First-principles data

Crystal & Case & Functional & Remark & Reactant complex energy with respect to the isolated molecule and the empty glass [eV] \\
\hline
amorphous SiO$_2$ (OH/Si = 1/6, modeled as Si$_{36}$O$_{75}$H$_6$) & reaction Si-OH + HBr → Si-Br + H2O of one molecule with one Si-OH bond, one typical bond, r(Si–O) = 1.61 Å, CN(attacked Si) = 4 O, CN(leaving O) = 1 H + 1 Si, θ at O = 121° relative to the bond & r2SCAN+rVV10 & not checked against measurements; the glass is a bond-switching model; includes a lasting rearrangement of the glass & -0.44 \\
SiO$_2$ glass of ordinary density modelled by the bond-switching method & reaction Si-O + HCl → Si-Cl + H-O of one molecule with one Si-O bond, for one representative 1.62 Å Si–O bond, attacked Si coordinated by 4 O, leaving O by 2 Si, Si–O–Si angle 127° & PBE0-D3(BJ) on r2SCAN+rVV10 geometries & not checked against measurements; the glass is a bond-switching model & -0.30 \\